orthorhombic SrCaZnBi2 in Cmc21, holes in the valence band / HSE06 + SOC / thermopower at 900 K for a doping level of 1e+18 cm⁻³ -22 μV/K / thermopower at 900 K for a doping level of 1e+19 cm⁻³ -11 μV/K / thermopower at 900 K for a doping level of 1e+20 cm⁻³ 69 μV/K